With PET-OMAD-S (machine-learned potential), we obtain for SnCu3 (space group No. 194) (+2.25% shear strain between [1-100] and [11-20]) (remark: without LO-TO splitting) an ω_max(Γ) of 221 cm-1.
Calculations on Ti3AlN2 (space group P63/mmc) with SevenNet-l3i5 (machine-learned potential) (remark: without LO-TO splitting) yield an ω_max(Γ) of 571 cm-1.
With r2SCAN+D3(BJ), we obtain for bismuthinite (Bi2S3) (space group Pnma) (-0.8% uniaxial strain along [001]) (remark: without LO-TO splitting) an ω_max(Γ) of 306 cm-1.
Calculations on RbNa2NbO4 (space group I-42m) with GGA-PBEsol (remark: without LO-TO splitting) yield an ω_max(Γ) of 798 cm-1.